Computed values

Crystal & Symmetry & Theory & Result \\
\hline
MgB12C2 & C2/c & r2SCAN & avg. on-site spring constant k of Mg 125 N/m; avg. on-site spring constant k of B 381 N/m; avg. on-site spring constant k of C 441 N/m \\
LaMgB$_{3}$O$_{7}$ & Cmme, #67 & r2SCAN & rms displacement of La along the a axis at 298 K 0.062 Å; RMS atomic displacement (La, b axis, 298 K) 0.064 Å; rms displacement of La along c at 298 K 0.071 Å; rms displacement of Mg along the a axis at 298 K 0.074 Å; RMS atomic displacement (Mg, b axis, 298 K) 0.057 Å; rms displacement of Mg along c at 298 K 0.058 Å \\